| crystal | space group | case | theory | result |
|---|---|---|---|---|
| Ir2CuAgAl4 | C222 | - | TPSS | calculated bandgap 0.00 eV |
| Li5Pt | P-62m | - | vdW-DF3-opt2 | B_0 34 GPa |
| GeSn4C | Cm | at 1.5 GPa | r²SCAN | lowest zone-center optical phonon frequency (negative if imaginary) 35.56 cm-1 |
| NbTi2AlB | P4/mmm | - | LDA | formation energy per atom -0.30 eV atom⁻¹ |